First-principles data

We ran DFT (r2SCAN) on Pt3Ta on amorphous ZrO2 (remark: a learned potential made the glass) and found that its workfunction of the detached gate metal is 4.74 eV and its work of separation with slabs frozen at the interface geometry is 2.32 J/m². When a Ga gate on amorphous Al2O3 is calculated with DFT (r2SCAN) (remark: a learned potential made the glass), the workfunction of the detached gate metal is 4.22 eV and the work of separation with slabs frozen at the interface geometry is 0.748 J/m². We ran DFT (r2SCAN) on a BaSi gate on amorphous HfSiO4 (remark: a learned potential made the glass) and found that its workfunction of the detached gate metal is 2.24 eV and its work of separation with slabs frozen at the interface geometry is 2.14 J/m². We ran DFT (r2SCAN) on W on amorphous ZrO2 (remark: a learned potential made the glass) and found that its workfunction of the detached gate metal is 4.29 eV and its work of separation with slabs frozen at the interface geometry is 3.15 J/m². When an AlTi gate on amorphous HfO2 is calculated with DFT (r2SCAN) (remark: a learned potential made the glass), the workfunction of the detached gate metal is 3.81 eV and the work of separation with slabs frozen at the interface geometry is 2.50 J/m². When a Sr3Au gate on amorphous Al2O3 is calculated with DFT (r2SCAN) (remark: a learned potential made the glass), the workfunction of the detached gate metal is 2.53 eV. We ran DFT (r2SCAN) on PtSn on amorphous Al2O3 (remark: a learned potential made the glass) and found that its workfunction of the detached gate metal is 4.37 eV and its work of separation with slabs frozen at the interface geometry is 0.505 J/m². We ran DFT (r2SCAN) on a CaIr gate on amorphous Al2O3 (remark: a learned potential made the glass) and found that its workfunction of the detached gate metal is 2.65 eV and its work of separation with slabs frozen at the interface geometry is 2.10 J/m². We ran DFT (r2SCAN) on a CrIr gate on amorphous HfO2 (remark: a learned potential made the glass) and found that its workfunction of the detached gate metal is 4.39 eV and its work of separation with slabs frozen at the interface geometry is 2.89 J/m². When a HfSi3 gate on amorphous HfO2 is calculated with DFT (r2SCAN) (remark: a learned potential made the glass), the workfunction of the detached gate metal is 4.19 eV and the work of separation with slabs frozen at the interface geometry is 1.74 J/m². When Ca3Au on amorphous HfO2 is calculated with DFT (r2SCAN) (remark: a learned potential made the glass), the workfunction of the detached gate metal is 2.81 eV. We ran DFT (r2SCAN) on a Mg3Au gate on amorphous Al2O3 (remark: a learned potential made the glass) and found that its workfunction of the detached gate metal is 3.46 eV. When a HfRu gate on amorphous HfSiO4 is calculated with DFT (r2SCAN) (remark: a learned potential made the glass), the workfunction of the detached gate metal is 3.49 eV and the work of separation with slabs frozen at the interface geometry is 2.57 J/m². When an IrPt gate on amorphous HfSiO4 is calculated with DFT (r2SCAN) (remark: a learned potential made the glass), the workfunction of the detached gate metal is 5.26 eV and the work of separation with slabs frozen at the interface geometry is 0.826 J/m². When an Al3Tl gate on amorphous HfO2 is calculated with DFT (r2SCAN) (remark: a learned potential made the glass), the workfunction of the detached gate metal is 4.12 eV and the work of separation with slabs frozen at the interface geometry is 1.94 J/m². We ran DFT (r2SCAN) on a Ru3Pt gate on amorphous Al2O3 (remark: a learned potential made the glass) and found that its workfunction of the detached gate metal is 4.80 eV and its work of separation with slabs frozen at the interface geometry is 1.42 J/m². We ran DFT (r2SCAN) on a CrIr gate on amorphous HfSiO4 (remark: a learned potential made the glass) and found that its workfunction of the detached gate metal is 4.50 eV and its work of separation with slabs frozen at the interface geometry is 1.41 J/m². We ran DFT (r2SCAN) on an AuIr gate on amorphous HfSiO4 (remark: a learned potential made the glass) and found that its workfunction of the detached gate metal is 4.99 eV and its work of separation with slabs frozen at the interface geometry is 0.354 J/m². We ran DFT (r2SCAN) on Rh3Hf on amorphous HfO2 (remark: a learned potential made the glass) and found that its workfunction of the detached gate metal is 4.19 eV and its work of separation with slabs frozen at the interface geometry is 2.46 J/m². When Ir3Bi on amorphous HfO2 is calculated with DFT (r2SCAN) (remark: a learned potential made the glass), the workfunction of the detached gate metal is 3.86 eV and the work of separation with slabs frozen at the interface geometry is 0.231 J/m². When a Fe gate on amorphous HfO2 is calculated with DFT (r2SCAN) (remark: a learned potential made the glass), the workfunction of the detached gate metal is 4.03 eV and the work of separation with slabs frozen at the interface geometry is 2.40 J/m². We ran DFT (r2SCAN) on a TaY gate on amorphous HfO2 (remark: a learned potential made the glass) and found that its workfunction of the detached gate metal is 3.03 eV and its work of separation with slabs frozen at the interface geometry is 3.42 J/m². We ran DFT (r2SCAN) on a BaTl gate on amorphous HfO2 (remark: a learned potential made the glass) and found that its workfunction of the detached gate metal is 2.36 eV and its work of separation with slabs frozen at the interface geometry is 2.19 J/m². When a Mg3Ba gate on amorphous HfO2 is calculated with DFT (r2SCAN) (remark: a learned potential made the glass), the workfunction of the detached gate metal is 2.49 eV. When BaGa on amorphous HfSiO4 is calculated with DFT (r2SCAN) (remark: a learned potential made the glass), the workfunction of the detached gate metal is 2.25 eV and the work of separation with slabs frozen at the interface geometry is 2.21 J/m². We ran DFT (r2SCAN) on an Ir3Hf gate on amorphous Al2O3 (remark: a learned potential made the glass) and found that its workfunction of the detached gate metal is 4.18 eV and its work of separation with slabs frozen at the interface geometry is 2.30 J/m². When Co on amorphous HfO2 is calculated with DFT (r2SCAN) (remark: a learned potential made the glass), the workfunction of the detached gate metal is 4.31 eV and the work of separation with slabs frozen at the interface geometry is 2.12 J/m². We ran DFT (r2SCAN) on an Y gate on amorphous HfSiO4 (remark: a learned potential made the glass) and found that its workfunction of the detached gate metal is 2.89 eV. We ran DFT (r2SCAN) on Pt3Cu on amorphous HfSiO4 (remark: a learned potential made the glass) and found that its workfunction of the detached gate metal is 4.99 eV and its work of separation with slabs frozen at the interface geometry is 0.968 J/m².